We ran rev-vdW-DF2//r2SCAN+rVV10 on the reaction Mo(CO)3(cht·H)* + H2 → MoH(CO)3(cht·H)* + H* (with that H on an atom that held the fragment) on amorphous SiO2 with 4.1 OH per nm², carrying the product of O-H* + Mo(cht)(CO)3 → O-Mo(CO)3(cht·H)* (1.45 nm² surface unit cell) (remark: not checked against measurements; a product has no bond to the surface, and might desorb; one patch of a glass that a learned potential made; other bonds change too; the reference surface relaxed to a lower form; the slab has a lower form) and found that its final-state energy with products adsorbed, relative to reactants at infinite separation is 0.15 eV. We ran rev-vdW-DF2 on the reaction AlH(CH3)2I* → AlH(CH3)2* + I* on Al-terminated θ-CuAl2(001) (remark: this method puts whole depositions too far uphill) and found that its ΔEr (each adsorbed species calculated separately) is -0.04 eV. When dissociation of adsorbed HCN into CN* and H* on Al-terminated RuAl(100) is calculated with r2SCAN+rVV10//rev-vdW-DF2 (remark: not checked against measurements), the ΔEr (each adsorbed species calculated separately) is 0.41 eV. We ran r2SCAN on r2SCAN+rVV10 geometries on the reaction Si-N + H2S → Si-SH + H-N of one molecule with one Si-N bond in amorphous hydrogenated silicon nitride (SiN:H) with 20 atomic percent hydrogen (simulation cell Si44N62H26) (at one 1.79 Å bond picked for a low transition state, for a low product and as typical, with the attacked Si bonded to 1 H and 3 N, and the leaving N to 1 H and 2 Si at angles of 109° and 136° to the bond) (remark: the same calculation in r2SCAN+rVV10 missed its lab check on reaction energies; the glass is a bond-switching model; includes a lasting rearrangement of the glass) and found that its net reaction energy E_rxn (reference: molecule in vacuum and empty glass matrix, negative values favorable) is -0.71 eV.